compound  symmetry  case  theory  remark  result
Ag1 In2 Zr1  P4/mmm, #123  substitutional Ta on the Zr site, site fraction 1/8  PET-OMAD-S (machine-learned potential)  -  substitution energy 1.71 eV
Se3 Te1 W2  Pm, #6  2D sheet, 1 layer thick  HSE06+D3(BJ)  doubtful  electron affinity (EA) 5.03 eV
Mg1 Sc4 Y5(101) slab  P4/mmm, #123  slab thickness = 10.2 Å  SG4  -  WF 3.12 eV
Ge11Si  P31m  neutral Li interstitial, 72-atom cell, Ge-rich  AM05  doubtful: it includes the strain energy of another functional's geometry  ΔEf 0.05 eV
TlCdF2Br  P4mm  -  HSE12s  -  computed lowest direct band-gap energy E_dir 4.169 eV
Zr3S3Se2Te  Cm  sheet, 2 layers  TASK  -  computed lowest direct band-gap energy E_dir 0.697 eV
Mo4 Nb3 W4  -  slab model of the (100) surface, thickness ≈ 14 Å, indices referred to the ordered cell  HSE  -  WF 4.37 eV
Al3 In1 N6 Sc2  Pmm2, #25  substitutional Zn on the Al site (site 3 of 3), site fraction 1/12  HSE  -  computed largest eigenvalue gap in the neighborhood of the Fermi level 1.546 eV; computed electronic gap between occupied and empty levels 0.420 eV; net magnetic moment of the simulation cell (spin only) 1 μB; maximum local spin moment 0.194 μB
As2 Pd1 Zr1(100) slab  P4/nmm, #129  slab thickness = 7.7 Å  r2SCAN+D3(BJ)  -  density of states within about 0.2 eV of the Fermi energy 0.585 states/eV per atom
Ag3 Sn1  I4/mmm, #139  neutral missing Ag atom (site 1 of 2), 32-atom cell, Ag-rich growth conditions  HSE  doubtful: it includes the strain energy of another functional's geometry  ΔEf 0.29 eV
A15 Nb3Si  Pm-3n, #223  -  optB88-vdW  -  density of states within about 0.4 eV of the Fermi energy 1.105 states/eV per atom
Cr1 Ti1 V2  P4/mmm, #123  neutral interstitial H, 32-atom host supercell  r²SCAN  -  density of states within about 0.4 eV of the Fermi energy 1.289 states/eV per atom
Al1 Be1 In1 Se4  I-4, #82  neutral missing Be atom, 56-atom host supercell  GW (G0W0@r2SCAN)  -  computed largest eigenvalue gap in the neighborhood of the Fermi level 1.783 eV; computed electronic gap between occupied and empty levels 1.783 eV
copper(II) tantalate(100) slab  Imm2, #44  slab thickness = 11.3 Å  HSEsol  -  electron affinity (EA) 5.19 eV
Ti4SiC2S  P-6m2  (11-20) surface, 7.7 Å film  r2SCAN+D3(BJ)-ATM  -  density of states within about 0.2 eV of the Fermi energy 0.506 states/eV per atom
La2 Rh4 Sb3 Zr1  P-4m2, #115  -  GGA-PBEsol  -  density of states within about 0.4 eV of the Fermi energy 0.725 states/eV per atom
Li1 Se2 Tl1  I-42d, #122  -  evGW0@r2SCAN  -  computed largest eigenvalue gap in the neighborhood of the Fermi level 1.628 eV; computed electronic gap between occupied and empty levels 1.628 eV
CuAlSTe  Cc  (010) surface, 4.0 Å film  HSE03  -  computed lowest direct band-gap energy E_dir 3.046 eV
V2 W1(10-10) slab  P-3m1, #164  slab thickness = 11.0 Å  r²SCAN  -  WF 3.92 eV
Sc2 Si1 Zn3  Fmmm, #69  neutral missing Zn atom (site 2 of 2), 36-atom host supercell  HSE  -  density of states within about 0.4 eV of the Fermi energy 0.417 states/eV per atom
Al2 Ga3 P4 Sb1(010) slab  Imm2, #44  slab thickness = 5.9 Å  r²SCAN  -  surface energy γ 0.90 J/m2
Ca1 Co1 Ir1 Si2(100) slab  I-4m2, #119  slab thickness = 7.9 Å  HSE  doubtful: it includes the strain energy of another functional's geometry  surface energy γ 2.01 J/m2
thortveitite-type calcium pyroarsenate  -  substitutional Se on the O site (site 1 of 3), site fraction 1/21  rMS-RPBEl  doubtful: it includes the strain energy of another functional's geometry  substitution energy 3.54 eV
Ge1 La1 P1 Pd1  P4/nmm, #129  neutral missing P atom, pure-element reservoirs, 32-atom supercell  r²SCAN  -  ΔEf 1.62 eV
Co1 Cr4 Ni1 S8  I-4m2, #119  -  GGA-PBEsol  doubtful  density of states within about 0.4 eV of the Fermi energy 0.570 states/eV per atom; spin polarization P close to the Fermi level 58.84 %; maximum local spin moment 2.385 μB
Ba2 Hf1 Nb1 O6  I4/mmm, #139  substitutional Se on the O site, site fraction 1/18  HSE  -  substitution energy 5.40 eV
Ca1 Fe2 Ni3  P6/mmm, #191  substitutional Na on the Ca site, site fraction 1/6  PBEsol+DMFT  -  largest long-lived d-shell local moment in the paramagnetic state 2.460 μB; largest instantaneous d-shell moment m_inst 2.672 μB
Al4 Ga2 La1 Pd1  P4/mmm, #123  -  PBEsol+SOC  doubtful  density of states within about 0.4 eV of the Fermi energy 0.225 states/eV per atom
Al1 Mo2 W1  P4/mmm, #123  -  GGA-PBEsol  -  density of states within about 0.4 eV of the Fermi energy 0.961 states/eV per atom; G_VRH 79.93 GPa; Hill Young's modulus EH 215.1 GPa; C11 308.1 GPa; C12 183.6 GPa; C13 199.9 GPa
Ti2VSe6  C2/m  -  HSE06+D3(BJ)  -  density of states within about 0.4 eV of the Fermi energy 0.179 states/eV per atom; spin polarization P close to the Fermi level 26.80 %; maximum local spin moment 1.661 μB
Ba1 F10 Sr1 Y2  C2/m, #12  -  MS1  doubtful: it includes the strain energy of another functional's geometry  ΔEf -4.02 eV per atom
Ba1 O5 Sr1 Y2  Cm, #8  -  MACE-MPA-0 (machine-learned potential)  -  volume 17.3 Å³/atom